{"formula": "Sc3Ni2Al4", "sg": "Cmcm", "case": "(110) surface", "xc": "DFT (r2SCAN)", "E_vac − EF [eV]": 3.90}
{"formula": "HfZrCoAs(10-1)", "sg": "P21/m", "xc": "DFT (r2SCAN)", "E_vac − EF [eV]": 3.20}
{"formula": "Sc2Zr3Ge4(11-3)", "sg": "P21/c", "xc": "DFT (PBEsol)", "E_vac − EF [eV]": 3.70}
{"formula": "Ir2Si3", "sg": "P63/mmc", "case": "(0001) surface", "xc": "DFT (r2SCAN)", "E_vac − EF [eV]": 4.67}
{"formula": "Pd8Au3(40-3)", "sg": "C2/m", "xc": "DFT (r2SCAN)", "E_vac − EF [eV]": 5.20}
{"formula": "BiPd3O6", "sg": "Cmmm", "case": "(021) surface", "xc": "DFT (r2SCAN)", "E_vac − EF [eV]": 5.43}
{"formula": "Sc5Bi4Te(310)", "sg": "I4/m", "xc": "r2SCAN+rVV10", "E_vac − EF [eV]": 3.87}
{"formula": "Nb3Ge2(221)", "sg": "P4/mbm", "xc": "DFT (PBEsol)", "E_vac − EF [eV]": 4.32}